Task: estimate the DFT-PBEsol result for wurtzite AlN (space group P63mc) (+1.6% biaxial strain in the (10-10) plane).
Answer: lattice constant c 5.063 Å, density 3.183 g/cm³, mean distance to the nearest neighbour 1.898 Å, shortest distance from N to its first shell of neighbours 1.898 Å, longest distance from N to its first shell of neighbours 1.922 Å and strain normal to the (10-10) plane -0.994 %
As measured, unstrained AlN (P63mc) has a density of 3.255 g/cm³ (ceramic, 98-99.8% purity). As measured, unstrained AlN (hexagonal, P63mc) has a = 3.11, c = 4.979 Å.

Q: What does DFT-PBEsol give for Co3PdSi4 (space group #146) (+2% biaxial strain parallel to (10-10))?
A: The lattice constant c is 8.032 Å, the density is 7.065 g/cm³, the mean distance to the nearest neighbour is 2.335 Å, the shortest distance from Si to its first shell of neighbours is 2.301 Å, the longest distance from Si to its first shell of neighbours is 2.968 Å and the strain normal to the (10-10) plane is -1.699 %.

Q: What does DFT-PBE give for rutile germanium oxide (uniaxial strain ε = +1.6% along [100])?
A: The lattice constant c is 2.898 Å, the density is 5.897 g/cm³, the mean distance to the nearest neighbour is 1.899 Å, the shortest distance from Ge to its first shell of neighbours is 1.899 Å, the longest distance from Ge to its first shell of neighbours is 1.962 Å and the mean transverse strain is -0.485 %.
Experiment gives unstrained GeO2 (argutite (tetragonal), P42/mnm) a = 4.395, c = 2.852 Å. Experiment gives unstrained GeO2 (rutile, P42/mnm) a density of 6.28 g/cm³ (298 K).

Task: estimate the DFT-PBEsol result for Ba2SnTiO6 (space group P4/mmm) (-0.5% uniaxial strain along [100]).
Answer: lattice constant c 8.108 Å, density 6.676 g/cm³, mean distance to the nearest neighbour 2.163 Å, shortest distance from O to its first shell of neighbours 1.949 Å, longest distance from O to its first shell of neighbours 2.105 Å and mean transverse strain 0.125 %